DFT results

We ran DFT (r2SCAN) on MoNi5 (space group Cmmm) (at 2 GPa) and found that its a is 3.556 Å, its unit-cell edge length b is 10.51 Å, its lattice parameter c is 3.567 Å, its volumetric mass density is 9.700 g/cm^3, its mean nearest-neighbor separation is 2.476 Å and its smallest first-neighbour distance of molybdenum is 2.477 Å. We ran DFT (PBEsol) on AgSeF6 (space group Fm-3m, cubic) and found that its ΔH_f is -1.5 eV atom⁻¹. When BaBi2O4 (space group Cmcm, orthorhombic) is calculated with GW (G0W0 from r2SCAN), the computed E_g^dir is 2.078 eV. When Zr2AlSi2 (space group Immm) is calculated with DFT (r2SCAN), the volumetric mass density is 5.137 g/cm^3, the mean nearest-neighbor separation is 2.579 Å, the a is 3.868 Å, the unit-cell edge length b is 5.605 Å, the lattice parameter c is 7.921 Å and the mean Zr-site bond distance (CN = 15) is 3.105 Å.